Simulation summary

α-cristobalite SiO2(101) with 4.9 single silanols per nm², O atom (in C4H11HfO3; bonded to H and Hf; accepting an H bond from O) of the adsorbed product of the step O-Hf(OEt)3* + H2O → O-Hf(OH)(OEt)2* + EtOH (earlier: Hf(OEt)4 monomer binds at O-H and loses OEt as EtOH), coverage 0.61 per nm²
functional: HSE06 ΔSCF on r2SCAN+rVV10 geometries
remark: its lab check passed, but had no case like this; the product may have lower forms
EB(O 1s) (adsorbate-free surface E_vac = 0, calibrated to one experimental line): 537.62 eV
O 1s binding energy shift relative to the substrate peak: -0.34 eV

a-InGaZnO4 (cooling rate 270 K/ps), O atom (bonded to 1 In, 1 Ga and 2 Zn at 1.87 to 2.26 Å), quenched structure 2, no defects
functional: HSE06 on r2SCAN geometries
remark: such values missed their lab check; a learned potential made the glass; the sign means little, as η is near 1
C_Q (e²qQ/h) of ¹⁷O: -1.35 MHz